Simulation summary

hydroxylated m-HfO2(-111) (2.3 terminal OH and 2.3 μ-OH per nm²), gain peak (mostly the O-H stretch of hydrogen-bonded OH bonded to two Hf) in the infrared difference spectrum (after less before, reacting groups only, field normal to the surface, 20 cm-1 line width) of the step O-H* + HfCp2Cl2 → O-Hf(C5H5)2Cl* + HCl, supercell cross-section 1.3 nm²; r2SCAN+rVV10 (remark: such values missed their lab check in r2SCAN+rVV10; other bonds also changed, which the equation doesn't show; the product may have lower forms); wave number (harmonic) 3418 cm-1
oxidative addition reaction Pt(CH3)2(CO)2 + H2O → PtH(CH3)2(OH)(CO)2 in the gas phase; r2SCAN-D4//ωB97X-D3(BJ) (remark: the same calculation in ωB97M-V missed its lab check on transition metals' reaction enthalpies; the path may end in a higher isomer of the product); ΔHr(T = 298 K) 123.9 kJ/mol
wurtzite AlN, Si atom occupying an Al lattice site complexed with a native N interstitial, charge 0, Cs symmetry, local vibrational mode: the highest of 2, an asymmetric N-N-Si stretch; r²SCAN; Δω_harm (¹⁴N → ¹⁵N at the defect N) -26.6 cm-1; ²⁸Si→³⁰Si isotope shift of the harmonic frequency for the defect's Si atom -4.0 cm-1; ¹⁴N → ¹⁵N isotope shift of the harmonic frequency for an N atom 1.48 Å from the defect N atom -8.5 cm-1
orthorhombic Pca2_1 HfO2 with Al and Si on 12.5% and 6.25% of the cation sites and compensating V_O on 3.12% of the O sites, zero external stress, single Hf26Al4Si2O62 SQS cell, lowest-lying free (unconstrained) switching path found, 32-f.u. cell; r2SCAN+rVV10 (remark: not checked against measurements; the saddle is unconfirmed; may be too low); ferroelectric switching barrier 37.6 meV per formula unit
clean (0001) surface of ruthenium, band of the umbrella of CH3 bonded to C (2 modes per cell) at the reacting site after the step AlMe2(OiPr) → AlMe(OiPr)* + Me*, supercell cross-section 1.0 nm²; rev-vdW-DF2 (remark: such values missed their lab check in r2SCAN+rVV10; the product may have lower forms); intensity-weighted mean harmonic frequency 1353 cm-1
(100) face of bare copper, ordered monolayer of the thiol C6H5F9S (R-SH → RS* + ½ H2, R = 1H,1H,2H,2H-perfluorohexyl), 2.25 molecules/nm², 1 per cell; optB88-vdW on rev-vdW-DF2 geometries (remark: this kind of calculation missed its lab check; without the metal adatoms that real thiolates bind; such changes were mostly too negative; noisy by about 0.05 eV); coating-induced work function change -0.60 eV
gas-phase formation of Zr(CH3CH2O)Cl3 and HCl from ZrCl4 and CH3CH2OH by protonolysis; ωB97X-D3(BJ); reaction entropy ΔSr (298 K, 1 bar) 10.1 J/(mol K); ZPE contribution to the enthalpy of reaction -10.9 kJ/mol
adsorbate-free β-Ga2O3(010) surface, band of the symmetric N-C stretch of CH3 bonded to N (one mode per cell) at the reacting site after the step SiMe3(NMe2) → SiMe3* + NMe2*, supercell cross-section 1.4 nm²; r2SCAN+rVV10 (remark: not checked against measurements; the product may have lower forms); IR intensity per cell from the dynamic dipole normal to the surface 37 km/mol
N vacancy in the vicinity of the a-Si3N4/a-Al2O3 interface, 3-coordinated site (all Si) in amorphous Si3N4, 5.2 Å away from interface 2; HSE (remark: one site in one model; not converged with the cell's size; this method missed its lab check); Hubbard U of the defect level, U_eff, with q = -2 as the middle charge state -1.09 eV
regular In-O bond near the interface of Al2O3 on In-terminated InP(001), 0.5 Å into the amorphous Al2O3 from interface 1, the upper cation-terminated (001) face of InP against Al2O3, total charge 0, reaction: In-O + H2 → In-H + H-O; HISS + transition-state theory with a kT/h prefactor (remark: one path at one site in one model; the bonds that change differ from those named; may include a change elsewhere in the stack; not checked against measurements); log10(kf/s⁻¹) with zero-point energy correction at 125 °C 9.0; log10(kf/s⁻¹) with zero-point energy correction at 400 °C 10.8
Si2N2O (Cmc21), Al on Si's site next to P on Si's site, charge -1, spin 1/2, about C1 symmetry, nucleus: Al with 1 O at 1.78 Å and 3 N at 1.82 to 1.84 Å, part of the defect, 2.9 Å from the atom with the most spin; r2SCAN on HSE06 geometries (remark: this charge is never the stable one); ²⁷Al CQ 5.82 MHz; Voronoi spin population of the atom 0.001 electrons
tetragonal SrTiO3 (I4/mcm), Os on Ti's site, charge 0, spin 1, about C1 symmetry, nucleus: Os with 6 O at 1.93 to 2.00 Å, part of the defect and with the most spin; PBEsol on HSE06 geometries (remark: transition-metal guests' couplings missed their lab check; some of the distortion may be the host's own; the orbital term is left out, and may be large; the isotropic part lacks core polarization); axial part b of the ¹⁸⁹Os hyperfine interaction (A∥ = a_iso + 2b) 31.5 MHz
α-AlF3(11-20), ligand transfer F* + Hhfac → hfac* + HF, which hands hfac to a top Al atom (originally bonded to 5 F), 1.39 nm² cell; transition-state theory on RPBE//r2SCAN+rVV10 (remark: r2SCAN+rVV10 missed its lab check on barriers); base-10 logarithm of the forward rate constant in s⁻¹ at 150 °C, with the adsorbed state as the initial state -1.0; base-10 logarithm of the forward rate constant in s⁻¹ at 250 °C, with the adsorbed state as the initial state 1.9; base-10 logarithm of the forward rate constant in s⁻¹ at 350 °C, with the adsorbed state as the initial state 3.8
C (Fd-3m), As on C's site next to interstitial C, charge 0, spin 1/2, about Cs symmetry, nucleus: C with 4 C at 1.45 to 1.58 Å, 2.22 Å from the atom with the most spin, mean of 2 alike; PBEsol on HSE06 geometries (remark: its atoms moved far from the named sites); isotropic HFCC for ¹³C 66.1 MHz; dipolar part of the ¹³C hyperfine interaction, (A∥ − A_iso)/2 5.31 MHz; Voronoi spin population of the atom 0.041 electrons
zinc-blende GaAs (F-43m, No. 216), Ga antisite on the As site complexed with the H interstitial, charge state -1, Cs symmetry; PBEsol at r2SCAN's lattice (remark: the cell may be too small); average H–Ga bond length (2 bonds of the defect H, 64-site supercell, single k-point) 1.673 Å
zinc-blende AlAs, Cr atom occupying an Al lattice site, overall spin moment 2 μB when the defect charge is +1, 3 μB when it is 0; HISS (remark: may be a broken-symmetry spin state; such values missed their lab check); vertical optical emission energy, conduction band to defect, charge +1 before capture 1.86 eV; vertical photoionization energy for electron emission from charge state 0 2.24 eV; vertical luminescence energy for valence-band hole capture, initial defect charge 0 0.14 eV; vertical hole photoionization energy of the defect in charge state +1 0.52 eV
the reaction SiH3SiH* → SiH3* + SiH* on Ni/Si-terminated NiSi(010) (axes b < a < c); rev-vdW-DF2 (remark: this method missed its lab check; the saddle has no imaginary mode on a rigid slab; the saddle is mainly another motion than the bond's breaking); transition-state energy relative to the adsorbed reactant 0.48 eV
reaction IrCp(CO)2* → Ir(cyclo[CCHCHCHCH])(CO)2* + H* on Ir(211) precovered with 7.7 CO per nm², cell cross-section 1.82 nm^2; harmonic transition-state theory on RPBE//rev-vdW-DF2 (remark: an adsorbate's ring lies on the surface, and has nearly left its metal; an adsorbed state may be short-lived; may be too fast, as any rise to the separated fragments isn't counted; the reactant is unbound in this method, so this means little); 200 °C forward rate constant, log10(k/s⁻¹) 5.2; 300 °C forward rate constant, log10(k/s⁻¹) 6.6; 400 °C forward rate constant, log10(k/s⁻¹) 7.6
InAl7N8 (Cm, No. 8), Re atom occupying an Al lattice site, ordered alloy, Wyckoff position 4b coordinated by 4 N atoms at 1.90 Å on average, with Re and Al chemical potentials of -0.07 and -3.06 eV referenced to the pure elements; r2SCAN with HSE06 band edges (remark: not checked against measurements); formation energy at the VBM for charge state +2 -1.61 eV; formation energy at the VBM for charge state +1 0.72 eV; formation energy at the VBM for charge state 0 3.93 eV; formation energy at the VBM for charge state -1 7.92 eV; formation energy at the VBM for charge state -2 12.60 eV; E_form (EF at midgap) 2.92 eV
OH-terminated α-cristobalite SiO2(101) with 4.9 single Si-OH groups per nm², band of the O-H stretch of weakly hydrogen-bonded OH bonded to Si (2 modes per cell) at the reacting site after the step O-H* + HfCl4 → O-HfCl3* + HCl, supercell cross-section 1.6 nm²; r2SCAN+rVV10 (remark: such values missed their lab check in r2SCAN+rVV10; the product may have lower forms; rough for a hydrogen-bonded group); Morse-corrected vibrational frequency 3589 cm-1
O vacancy with added NH near the interface of SiO2 on Si(001) (model 2), 5.2 Å from interface 1 on the amorphous SiO2 side; r²SCAN (remark: one site in one model; not checked against measurements); ΔE of passivation with N2 and H2 molecular references at EF = E_midgap(Si), negative = exothermic -3.39 eV; passivation energy using NH3, liberating H2, negative when exothermic, with EF at gap centre of Si -2.40 eV
P-doped 2H-WSe2 (P63/mmc) with 2.08% of Se sites substituted (6.7×10²⁰ cm⁻³), periodically doped bulk layered solid, neutral dopants, cell held at the pristine r2SCAN+rVV10 size and shape, no spin-orbit interaction; LAK on r2SCAN+rVV10 geometries (remark: the same calculation in HSE06 missed its lab check); rigid-band optical mass of the undoped host at the same hole density 0.829 m_e; unscreened plasma energy of the undoped host in the rigid-band approximation at the same hole concentration 1.06 eV
HfC (Fm-3m, No. 225), vacancy-assisted La migration, Hf-site substitutional–vacancy pair, vacancy also on the Hf site; r²SCAN; Bader charge on La at the saddle point 1.40 e; μ(La) at the transition state 0 μ_B; relaxation volume at the saddle point 15.5 Å³; minimum La-C distance at the transition state 2.45 Å; minimum La-Hf distance at the transition state 3.02 Å
clean (0001) surface of cobalt, surface Co atom (bonded to 9 Co, and to C and O of the adsorbate; level with the adsorbate-free surface's top heavy atom) beside intact adsorbed CF3COOH, surface concentration Γ = 1.19 nm⁻²; PBEsol ΔSCF on r2SCAN+rVV10 geometries (remark: its lab check passed, but had no case like this; its calibration, in a metal, may not carry over; about the mean of a spin-split line); Co 2p3/2 binding energy (referenced to the Fermi level, calibrated to one measured line) 778.34 eV